amorphous In-Ga-Zn oxide (In:Ga:Zn = 1:2:1), Ga atom (bonded to 4 O; to 5 O without the defect; 2.38 Å from the defect) at an O vacancy (charge 0; the missing O was bonded to 3 Ga; nearest metals Ga at 1.6 Å, Ga at 1.8 Å, Ga at 2.4 Å, Zn at 2.7 Å and Ga at 3.5 Å) / HSE06 on r²SCAN geometries (remark: such values missed their lab check; a learned potential made the glass; the sign means little, as η is near 1) / C_Q (e²qQ/h) of ⁷¹Ga -20.4 MHz
amorphous In-Ga-Zn oxide (In:Ga:Zn = 1:1:2), Ga atom (bonded to 4 O at 1.82 to 1.88 Å), defect-free, quenched sample 3 / DFT-r2SCAN (remark: such values missed their lab check; a learned potential made the glass) / C_Q (e²qQ/h) of ⁷¹Ga -8.8 MHz / quadrupolar asymmetry 0.46
amorphous In-Ga-Zn-O (In:Ga:Zn = 3:1:2), Ga atom (bonded to 4 O; 3.81 Å from the defect) at an O vacancy holding one H (charge -1; as H on metal; the missing O was bonded to 4 In; nearest metals In at 1.9 Å, In at 2.0 Å, In at 2.3 Å, In at 2.3 Å and Ga at 3.5 Å) / DFT-r2SCAN (remark: such values missed their lab check; a learned potential made the glass; metals trap two of the electrons, and in HSE06 such forms are almost never as stable as charge +1) / C_Q (e²qQ/h) of ⁷¹Ga 14.2 MHz / quadrupolar asymmetry 0.82
amorphous InGaZnO4 (cooled at 270 K/ps), Ga atom (bonded to 5 O; 2.57 Å from the defect) at interstitial H (charge -1; as a hydroxyl; nearest metals Ga at 2.5 Å, Ga at 2.6 Å, Zn at 2.6 Å, In at 2.7 Å and Ga at 2.8 Å) / HSE06 on r²SCAN geometries (remark: such values missed their lab check; a learned potential made the glass; it may ionize in a larger cell; metals trap two of the electrons, and in HSE06 such forms are almost never as stable as charge +1; includes a lasting rearrangement of the glass) / C_Q (e²qQ/h) of ⁷¹Ga 28.7 MHz
amorphous In-Ga-Zn-O (In:Ga:Zn = 4:2:3), Ga atom (with a share of the trapped electrons; neighbours O at 1.86, 1.87 and 1.90 Å; nearest metal In at 2.66 Å; 3.66 Å from the defect) at an O vacancy holding one H (charge -1; as H on metal; the missing O was bonded to 2 In and 1 Ga; nearest metals Ga at 1.7 Å, In at 2.1 Å, Zn at 2.7 Å, In at 3.4 Å and Zn at 3.5 Å) / DFT-r2SCAN (remark: such values missed their lab check; a learned potential made the glass; it may ionize in a larger cell; metals trap two of the electrons, and in HSE06 such forms are almost never as stable as charge +1; includes a lasting rearrangement of the glass) / C_Q (e²qQ/h) of ⁷¹Ga 19.9 MHz / quadrupolar asymmetry 0.65
amorphous In-Ga-Zn-O (In:Ga:Zn = 5:1:3), Ga atom (neighbours O at 1.82, 1.83 and 1.89 Å; H at 1.72 Å; nearest metal Ga at 3.03 Å; 1.72 Å from the defect) at an O vacancy holding one H (charge +1; as H on metal; the missing O was bonded to 1 Ga and 2 Zn; nearest metals Ga at 1.9 Å, Zn at 2.0 Å, Zn at 2.3 Å, In at 3.0 Å and Ga at 3.4 Å) / DFT-r2SCAN (remark: such values missed their lab check; a learned potential made the glass) / C_Q (e²qQ/h) of ⁷¹Ga 21.0 MHz / quadrupolar asymmetry 0.46
glassy Ga$_{2}$O$_{3}$, Ga atom (bonded to 4 O; 3.78 Å from the defect) at interstitial H (charge -1; as a hydroxyl; nearest metals Ga at 2.4 Å, Ga at 2.7 Å, Ga at 2.8 Å, Ga at 2.9 Å and Ga at 3.1 Å) / DFT-r2SCAN (remark: such values missed their lab check; a learned potential made the glass; metals trap two of the electrons, and in HSE06 such forms are almost never as stable as charge +1) / C_Q (e²qQ/h) of ⁷¹Ga -12.2 MHz / quadrupolar asymmetry 0.56
amorphous In-Ga-Zn-O (In:Ga:Zn = 2:2:1), Ga atom (neighbours O at 1.88, 1.91, 1.97 and 2.00 Å; H at 1.75 Å; nearest metal Zn at 2.71 Å; 1.75 Å from the defect) at interstitial H (charge -1; as H on metal; nearest metals Ga at 1.8 Å, Zn at 1.9 Å, In at 2.0 Å, Ga at 3.3 Å and Zn at 3.7 Å) / DFT-r2SCAN (remark: such values missed their lab check; a learned potential made the glass; usually not the lowest form at this charge) / C_Q (e²qQ/h) of ⁷¹Ga 15.7 MHz / quadrupolar asymmetry 0.62
a-Ga-Zn-O (cation ratio Ga:Zn = 1:5), Ga atom (bonded to 4 O; 3.85 Å from the defect) at an O vacancy (charge 0; the missing O was bonded to 4 Zn; nearest metals Zn at 1.6 Å, Zn at 1.7 Å, Zn at 1.7 Å, Zn at 1.9 Å and Zn at 3.7 Å) / LAK on r²SCAN geometries (remark: such values missed their lab check; a learned potential made the glass) / C_Q (e²qQ/h) of ⁷¹Ga 29.9 MHz
amorphous In-Ga-Zn-O (In:Ga:Zn = 1:3:2), Ga atom (bonded to 4 O at 1.83 to 1.90 Å) (the lower in coupling of 2 such), no defects, quench #1 / r²SCAN with semicore states (remark: such values missed their lab check; a learned potential made the glass) / C_Q (e²qQ/h) of ⁷¹Ga -24.6 MHz
amorphous In-Ga oxide (In:Ga = 2:1), Ga atom (bonded to 4 O; 2.35 Å from the defect) at interstitial H (charge -1; as a hydroxyl; nearest metals Ga at 2.3 Å, In at 2.6 Å, Ga at 2.7 Å, In at 3.0 Å and Ga at 3.5 Å) / LAK on r²SCAN geometries (remark: such values missed their lab check; a learned potential made the glass; it may ionize in a larger cell; metals trap two of the electrons, and in HSE06 such forms are almost never as stable as charge +1; includes a lasting rearrangement of the glass; the sign means little, as η is near 1) / C_Q (e²qQ/h) of ⁷¹Ga -14.2 MHz
a-Ga-Zn-O (cation ratio Ga:Zn = 5:1), Ga atom (bonded to 4 O at 1.85 to 1.89 Å), no defects, quench #1 / LAK on r²SCAN geometries (remark: such values missed their lab check; a learned potential made the glass) / C_Q (e²qQ/h) of ⁷¹Ga -14.0 MHz